At the r²SCAN level, orthorhombic Sc<sub>6</sub>ZnS<sub>4</sub> (space group Cmcm) shows an unscreened intraband plasma energy of 2.54 eV, a lowest bare plasma energy over all polarisations of 2.19 eV, a lowest plasmon excitation energy of 18.05 eV, a −ε<sub>1</sub>/ε<sub>2</sub> at 633 nm of 0.56, a solar absorptance of an opaque sample of 45 % and a T<sub>vis</sub> of a 10 nm film of 47 %.

At the r2SCAN+rVV10 level, orthorhombic Ir<sub>2</sub>Y<sub>5</sub>Te<sub>2</sub> (space group Cmce) shows a ρλ along the worst axis of 108 ×10⁻¹⁶ Ω m² and a spin polarization of the current of 5 %.

According to r2SCAN+rVV10, tetragonal PtFr<sub>2</sub>O<sub>2</sub> (space group I4/mmm) has an electron density-of-states effective mass of 21 mₑ, a conduction band effective density of states N<sub>c</sub> at 300 K of 2.4e+21 per cm³, an energy offset of the next same-spin conduction band of 0.00 eV, a density of states effective mass of holes of 38 mₑ, an effective DOS N<sub>v</sub> (T = 300 K) of 5.9e+21 per cm³ and a VB1–VB2 splitting in the spin channel of the VBM of 0.00 eV.

At the r²SCAN level, orthorhombic Ga<sub>4</sub>PdY (space group Cmcm) shows a spectral width of the indefinite-permittivity range of 0.00 eV and a ⟨ε<sub>2</sub>^inter⟩ (800–2500 nm) of 47.

At the r²SCAN level, cubic Co<sub>4</sub>Sr<sub>3</sub>Si<sub>4</sub> (space group I-43m) shows a volume per atom of 18 Å³ per atom.

At the r²SCAN level, monoclinic Zn<sub>2</sub>PdZr<sub>2</sub> (space group C2/m) shows an intraband plasma frequency of 3.08 eV, a root-mean-square Fermi velocity of 2.90 ×10⁵ m/s, a ρ<sub>0λ</sub> product of 16.3 ×10⁻¹⁶ Ω m², a minimum plasma energy ħω_p of 2.78 eV, a highest plasma frequency ω<sub>p</sub> in any direction of 3.58 eV and a ρ<sub>0λ</sub> along the best axis of 12.1 ×10⁻¹⁶ Ω m².

At the r²SCAN level, La5Cu2Sn (space group I4/mcm) shows an intraband plasma frequency of 2.01 eV, a root-mean-square Fermi velocity of 2.18 ×10⁵ m/s, a ρ<sub>0λ</sub> product of 29.1 ×10⁻¹⁶ Ω m², a minimum plasma energy ħω_p of 1.98 eV, a highest plasma frequency ω<sub>p</sub> in any direction of 2.02 eV and a ρ<sub>0λ</sub> along the best axis of 28.5 ×10⁻¹⁶ Ω m².

According to r²SCAN, monoclinic ZnRhLa<sub>2</sub> (space group P2<sub>1</sub>/m) has an intraband plasma frequency of 3.11 eV, a root-mean-square Fermi velocity of 3.69 ×10⁵ m/s, a ρ<sub>0λ</sub> product of 20.1 ×10⁻¹⁶ Ω m², a minimum plasma energy ħω_p of 2.87 eV, a highest plasma frequency ω<sub>p</sub> in any direction of 3.35 eV and a ρ<sub>0λ</sub> along the best axis of 17.2 ×10⁻¹⁶ Ω m².

At the r²SCAN level, VCuSi2 (space group P4/nmm) shows a volume per atom of 13 Å³ per atom.

At the r²SCAN level, CsCl-type CoSc shows a maximum local spin magnetic moment μ<sub>spin</sub> within a sphere of 1.18 Bohr magnetons.

According to r²SCAN, tetragonal V<sub>2</sub>BiYO<sub>8</sub> (space group I-4m2) has a pressure derivative of the band gap of -28.1 meV/GPa, a calculated ∂E<sub>g</sub>/∂(ln V) of 3.62 eV, a calculated hydrostatic deformation potential of the lowest direct gap (dE/d ln V) of 2.28 eV and a bulk modulus B of 129 GPa.

At the r2SCAN shifted to the HSE06 gap + spin-orbit coupling level, monoclinic BiAlB<sub>2</sub>O<sub>6</sub> (space group C2) shows a long-wavelength index of refraction of 1.73, a high-frequency dielectric constant ε<sub>∞</sub> of 3.01, a refractive index at a wavelength of 589 nm of 1.76, a birefringence in the long-wavelength limit of 0.118, a birefringence at 589 nm of 0.128 and an Abbe no. of 36.

At the r2SCAN+rVV10 level, (NO2)OsF6 (space group Cmmm) shows a conduction-band effective mass of 10.00 mₑ.

According to r²SCAN, cubic AlAgCuMg (space group F-43m) has a volume per atom of 15 Å³ per atom.

According to r2SCAN+rVV10, Y6GeSb3Se2 (space group C2/m) has an Y 4d orbital occupancy per atom of 2.0, a centroid of the occupied Y 4d PDOS (E<sub>F</sub> = 0) of -3.10 eV, a Ge 4s orbital occupancy per atom of 1.4, a centroid of the occupied Ge 4s PDOS (E<sub>F</sub> = 0) of -8.36 eV, a Ge 4p orbital occupancy per atom of 3.3 and a centroid of the occupied Ge 4p PDOS (E<sub>F</sub> = 0) of -1.93 eV.

At the r²SCAN level, cubic ZnCo<sub>6</sub>Sc<sub>12</sub> (space group Im-3) shows an electron population outside the atomic regions per formula unit of 1.18.

According to r²SCAN, monoclinic Ru<sub>2</sub>Ba<sub>2</sub>Si<sub>2</sub>C (space group C2/m) has a ρλ along the worst axis of 53.0 ×10⁻¹⁶ Ω m².

At the r²SCAN level, hexagonal IrMgGe (space group P-62m) shows an imaginary part of the interband dielectric function at 3 eV of 11 and an imaginary part of the interband dielectric function at 5 eV of 8.1.

According to r2SCAN+rVV10, Li2YInBr6 (space group R3) has a volume per atom of 29 Å³ per atom.

At the r2SCAN+rVV10 level, PbUSn2S6 (space group R3) shows an energy separation between the two highest valence bands of 0.12 eV.

At the r2SCAN+U level, trigonal NiBaTeO<sub>6</sub> (space group P312) shows an average Bader volume of Ba of 25.7 Å3, an average Bader volume of Ni of 6.8 Å3, an average Bader volume of Te of 8.7 Å3 and an average Bader volume of O of 14.6 Å3.

According to r²SCAN, monoclinic PtBa<sub>8</sub>P<sub>2</sub> (space group C2/m) has an average QTAIM charge of Ba of 0.74 e, an average QTAIM charge of Pt of -1.93 e and an average QTAIM charge of P of -2.00 e.

According to r²SCAN, hexagonal LiEu<sub>4</sub>C<sub>3</sub>N<sub>6</sub>I<sub>3</sub> (space group P6<sub>3</sub>/mmc) has an average Bader volume of Li of 4.0 Å3, an average Bader volume of Eu of 20.0 Å3, an average Bader volume of C of 6.8 Å3, an average Bader volume of N of 16.3 Å3 and an average Bader volume of I of 44.5 Å3.

According to r2SCAN+rVV10, tetragonal Hg<sub>2</sub>Tl<sub>3</sub>Cl<sub>7</sub> (space group I4/mmm) has a formation enthalpy of -1.0 eV per atom.

According to r²SCAN, cubic PdRhFe<sub>4</sub> (space group F-43m) has a C11 of 260 GPa, a C12 of 151 GPa and a C44 of 103 GPa.

At the r²SCAN level, tetragonal Pt<sub>2</sub>Ca<sub>5</sub>Sb (space group I4/mcm) shows an imaginary part of the interband dielectric function at 3 eV of 9.1 and an imaginary part of the interband dielectric function at 5 eV of 5.2.

At the r²SCAN level, cubic U<sub>3</sub>NaCs<sub>4</sub>O<sub>12</sub> (space group Im-3m) shows an O 2p orbital occupancy per atom of 4.6 and a centroid of the occupied O 2p PDOS (E<sub>F</sub> = 0) of -1.95 eV.

At the r²SCAN level, monoclinic ZrPa<sub>2</sub>Sr<sub>3</sub>N<sub>6</sub> (space group C2/m) shows an imaginary part of the interband dielectric function at 0.5 eV of 11, an imaginary part of the interband dielectric function at 0.75 eV of 6.3, an imaginary part of the interband dielectric function at 1 eV of 8.3, an imaginary part of the interband dielectric function at 1.25 eV of 4.8, an imaginary part of the interband dielectric function at 1.5 eV of 3.3 and an imaginary part of the interband dielectric function at 2 eV of 2.6.

At the r²SCAN level, cubic PtTiSi (space group F-43m) shows a C11 of 251 GPa, a C12 of 144 GPa and a C44 of 100 GPa.

According to r²SCAN, 119Sn Mössbauer spectroscopy of orthorhombic SnGa<sub>2</sub>V<sub>9</sub> (space group Pmmm) has an isomer shift (IS) at the Sn site relative to CaSnO<sub>3</sub> or SnO<sub>2</sub> of 1.47 mm/s, a Sn quadrupole splitting of -0.11 mm/s, a Sn-site V<sub>zz</sub> of 1.20 ×10²¹ V/m² and an EFG asymmetry (Sn) of 0.68.

According to r²SCAN, triclinic Cs<sub>2</sub>RuNO<sub>5</sub>C<sub>2</sub>Cl<sub>3</sub> (space group P-1) has a calculated smallest direct gap of 2.15 eV.

At the r²SCAN level, tetragonal AlPtNi (space group I4mm) shows a volume per atom of 13 Å³ per atom.